DFT results

free-standing (011) slab of antipolar orthorhombic (Pbca) Hf0.5Zr0.5O2 with 8 cation layers, indexed on a 10.0 × 5.2 × 5.1 Å cell, Hf and Zr in alternate planes, with 6 H2O taken up on each face per 73 Å² cell by r2SCAN+rVV10 (remark: not checked against measurements) => in-plane surface stress τ in the direction of the 7.29 Å cell vector (positive in tension) 1.30 N/m, diagonal component of the surface stress tensor perpendicular to the 7.29 Å lattice vector (tension taken as positive) 0.01 N/m, magnitude of the surface shear stress along the 7.29 Å cell edge 0.34 N/m